{"compound": "AgCl6Na2Sb", "space_group": "R3, No. 146", "system": "Ag-site Mn, site fraction 1/4", "method": "r2SCAN", "unit-cell parameter a [Å]": 6.911, "c lattice constant [Å]": 18.64, "avg. dopant–NN distance (6 neighbors) [Å]": 2.543, "lattice volume change on a per-atom basis [%]": -0.353}